Calculated properties

compound, symmetry, system, functional, remark, result, experiment
monoclinic ordered BeGeP1.5As0.5, C2, -, r2SCAN, -, orientationally averaged effective hole mass (harmonic average) 0.259 m₀; Voigt–Reuss–Hill shear modulus 67.51 GPa; VRH Young's modulus 161.2 GPa; Poisson's ratio (Voigt–Reuss–Hill average) 0.194; longitudinal acoustic velocity (polycrystalline average) 6.825 km/s, -
cubic MgSr3O4, Pm-3m, -, MACE-MPA-0 (machine-learned potential), -, formation energy per atom -2.7 eV/atom, -
rhombohedral RhKSe2, R-3m, under uniaxial strain of +2% in the [0001] direction, mBJ, -, effective mass of electrons 0.44 m₀, -
15R-SiC, -, strained +2.25% in shear between [11-20] and [1-100], GFN1-xTB (tight binding), -, effective mass of electrons 0.56 m₀, "unstrained SiC (15R, R3m): electron mass 1 m_e"
monoclinic ordered Pb2CdTe0.5S0.5Se2, C2, "biaxial ε∥ = -1.6%, (100) plane", HSE06, -, volume per atom 27 Å³ per atom, -
Ti2TaNbNi2Al10, I4/mmm, -, HSE06, -, electronic density of states near the Fermi level (within about 0.4 eV) 0.418 states/eV per atom; spin polarization around the Fermi energy -17.96 %; maximum local spin moment 1.076 μ_B, -
tetragonal FeLaMg2Ba, P4/mmm, "biaxial ε∥ = -1%, (001) plane", r2SCAN, -, lattice strain perpendicular to the (001) planes 0.389 %, -
orthorhombic PbSnLi8O8, Amm2, with the lattice vectors of Li8SnGeO8, GW (G0W0@r2SCAN), -, theoretical minimum direct band gap 4.262 eV, -
hexagonal ZrTi4C2Se, P-6m2, -, PET-MAD-S 1.6 (machine-learned potential), -, "elastic modulus C44 37.53 GPa; Poisson's ratio (Voigt–Reuss–Hill average) 0.328; longitudinal acoustic velocity (polycrystalline average) 5.964 km/s; speed of sound (shear waves, polycrystal) 3.019 km/s; θD from elastic constants 411.5 K", -
monoclinic Pb3Sb2O8, C2/m, "biaxial ε∥ = +3%, (001) plane", r2SCAN+rVV10, -, effective mass of electrons 0.39 m₀, -
Ba2Ca2PBiS, I4mm, -, LDA, doubtful: it includes the strain energy of another functional's geometry, formation energy per atom -1.3 eV/atom, -
triclinic BaLiSbICl5, P1, -, r2SCAN, -, crystallographic density Dx 3.403 g/cm³; ⟨dNN⟩ 2.637 Å; a-axis lattice constant 6.646 Å; cell parameter along the b axis 6.789 Å; c 6.976 Å; mean distance d_avg of the 6 nearest atoms from the Sb site 2.723 Å, -